Computed values

When NaLa₂RhO₆ (P2₁/c, No. 14) is calculated with r2SCAN, the valence band edge splitting ΔE_v between spin channels is 0.36 eV and the absolute difference between majority- and minority-spin CBM energies is 2.57 eV.

We ran r2SCAN on LiYZnP₂ (P3m1, No. 156) and found that its closest Zn–P contact distance is 2.42 Å, its closest Li–P contact distance is 2.46 Å and its closest Y–P contact distance is 2.81 Å.

When Rb2NaGaO3 (C2/m) is calculated with r²SCAN shifted to the HSE06 gap, the real part of the refractive index at 589 nm with the electric field 19° off the a axis is 1.70, the real part of the refractive index for E ∥ b at 589 nm is 1.73 and the refractive index n for 589 nm light polarised at 36° to the c axis is 1.73.

When PrFeGe3 (I4mm) is calculated with r2SCAN, the elastic tensor component C11 is 164 GPa, the elastic tensor component C12 is 37.3 GPa, the elastic tensor component C13 is 56.2 GPa, the elastic tensor component C33 is 155 GPa, the elastic tensor component C44 is 43.0 GPa and the elastic tensor component C66 is 58.6 GPa.